Simulation summary

Task: estimate the PBEsol result for tetragonal LiHF₂ in P4/mmm.
Answer: density of states within about 0.2 eV of the Fermi level 0.633 states/eV per atom and mean Fermi velocity 1.782 10⁵ m/s

Task: estimate the LDA result for TaWS4 in P-6m2 (+2% biaxial strain in the (0001) plane, other dimensions held).
Answer: density of states within about 0.2 eV of the Fermi level 0.401 states/eV per atom

Task: estimate the PBEsol result for hexagonal WMoBi₂I₂ in P6̄m2.
Answer: density of states within about 0.2 eV of the Fermi level 1.013 states/eV per atom

Task: estimate the r²SCAN result for hexagonal Zr₃O in P6₃22 (+0.5% isotropic strain within the (101̄0) plane) (remark: doubtful: the average over energy may be far from the value at the Fermi level itself, and can even change the other way).
Answer: density of states within about 0.2 eV of the Fermi level 0.625 states/eV per atom

Q: What does PBEsol give for hexagonal Fe₂SbTe in P6̄m2 (+1.6% strain along [0001], no Poisson relaxation)?
A: The density of states within about 0.2 eV of the Fermi level is 0.855 states/eV per atom, the mean Fermi velocity is 3.197 10⁵ m/s, the spin polarisation near the Fermi level is -23.70 %, the largest spin moment on one atom is 1.263 μB, the energy relative to the unstrained cell is 3.214 meV/atom and the uniaxial stress, positive in tension is 3.724 GPa.

Task: estimate the LDA result for rhombohedral BePbSTe in R3m (remark: doubtful).
Answer: density of states within about 0.2 eV of the Fermi level 0.265 states/eV per atom

Q: What does r²SCAN+D3(BJ) give for monoclinic GaAlNP in Pm?
A: The density of states within about 0.2 eV of the Fermi level is 0.054 states/eV per atom.

Task: estimate the PBE result for TaN in P63mc.
Answer: density of states within about 0.2 eV of the Fermi level 0.213 states/eV per atom